Simulation summary

Compound	Space group	Method	Density [g/cc]	ΔE vs. competing phases [meV per atom]
magnesium mercury oxide MgHg₇O₈	P3m1	HSE06	9.64	167